Crystal & Space group & System & Method & Result & experiment \\
\hline
GaInZn$_3$O$_6$ & R3m & +1% uniaxial deformation along [0001] & PBE & unit-cell edge length a 3.329 angstrom; c-axis lattice parameter 42.47 angstrom; density 5.826 g cm⁻³; mean distance to the closest neighbouring atom 2.009 angstrom; shortest O nearest-neighbour distance 1.922 angstrom; longest center-to-vertex distance in the O coordination polyhedron 2.220 angstrom & - \\
Sn$_4$Si$_4$C$_5$Ge$_3$ & P3m1 & at p = 3 GPa & rev-vdW-DF2 & unit-cell edge length a 3.410 angstrom; c-axis lattice parameter 26.56 angstrom; density 5.372 g cm⁻³; mean distance to the closest neighbouring atom 2.088 angstrom; shortest C nearest-neighbour distance 1.831 angstrom; longest center-to-vertex distance in the C coordination polyhedron 2.156 angstrom & - \\
vacancy-ordered double perovskite cesium hexachlorostannate(IV) & - & at p = 2 GPa & r²SCAN & unit-cell edge length a 10.09 angstrom; density 3.865 g cm⁻³; mean distance to the closest neighbouring atom 2.694 angstrom; shortest Sn nearest-neighbour distance 2.444 angstrom; longest center-to-vertex distance in the Sn coordination polyhedron 2.444 angstrom; volume strain ε$_V$ -10.91 % & Cs2SnCl6 (K2PtCl6 type (J1_1), Fm-3m) at ambient pressure: a = 10.37 Å \\
monoclinic In$_2$GaAlO$_6$ & Cm & - & PBE & unit-cell edge length a 12.62 angstrom; cell length b 3.238 angstrom; c-axis lattice parameter 6.030 angstrom; density 5.748 g cm⁻³; mean distance to the closest neighbouring atom 1.932 angstrom; conventional-cell β 98.16 deg & - \\
FeZnSe$_2$ & P$\bar{4}$m2 & -1% uniaxial deformation along [001] & rev-vdW-DF2 & unit-cell edge length a 3.975 angstrom; c-axis lattice parameter 5.322 angstrom; density 5.513 g cm⁻³; mean distance to the closest neighbouring atom 2.481 angstrom; shortest Se nearest-neighbour distance 2.481 angstrom; longest center-to-vertex distance in the Se coordination polyhedron 2.481 angstrom & - \\
GaIn$_2$PAs$_2$ & Imm2 & +1.5% (100) biaxial strain & PBE & unit-cell edge length a 4.164 angstrom; cell length b 4.286 angstrom; c-axis lattice parameter 18.22 angstrom; density 4.904 g cm⁻³; mean distance to the closest neighbouring atom 2.570 angstrom; shortest As nearest-neighbour distance 2.549 angstrom & - \\
Al$_3$P$_2$As & P3m1 & - & PBEsol & unit-cell edge length a 3.917 angstrom; c-axis lattice parameter 9.597 angstrom; density 2.836 g cm⁻³; mean distance to the closest neighbouring atom 2.382 angstrom; shortest As nearest-neighbour distance 2.425 angstrom; longest center-to-vertex distance in the As coordination polyhedron 2.454 angstrom & - \\
Ge3Si3N8 & R3 & -1.2% uniaxial strain along [0001] & PBEsol & unit-cell edge length a 9.396 angstrom; c-axis lattice parameter 5.687 angstrom; density 4.745 g cm⁻³; mean distance to the closest neighbouring atom 1.762 angstrom; shortest Ge nearest-neighbour distance 1.811 angstrom; longest center-to-vertex distance in the Ge coordination polyhedron 1.851 angstrom & - \\
TiMnCuAs & I41/amd & - & PBE & unit-cell edge length a 3.686 angstrom; c-axis lattice parameter 33.62 angstrom & - \\
AlNbTiC & P$\bar{6}$m2 & -1% (0001) biaxial strain & PBEsol & unit-cell edge length a 3.019 angstrom; c-axis lattice parameter 13.89 angstrom; density 5.445 g cm⁻³; mean distance to the closest neighbouring atom 2.295 angstrom; shortest Nb nearest-neighbour distance 2.167 angstrom; longest center-to-vertex distance in the Nb coordination polyhedron 2.167 angstrom & - \\
Cu$_5$Ca & P6/mmm & +0.5% (0001) biaxial strain & r²SCAN & unit-cell edge length a 5.095 angstrom; c-axis lattice parameter 3.971 angstrom; density 6.655 g cm⁻³; mean distance to the closest neighbouring atom 2.549 angstrom; shortest Ca nearest-neighbour distance 2.941 angstrom; longest center-to-vertex distance in the Ca coordination polyhedron 3.230 angstrom & unstrained Cu5Ca (Cu5Ca type, P6/mmm): a = 5.092, c = 4.086 Å (at 83.1 at.% Cu) \\
VW2MoS8 & P3m1 & at 1 GPa & PBE+D3(BJ) & unit-cell edge length a 3.141 angstrom; c-axis lattice parameter 23.63 angstrom; density 6.340 g cm⁻³; mean distance to the closest neighbouring atom 2.386 angstrom & - \\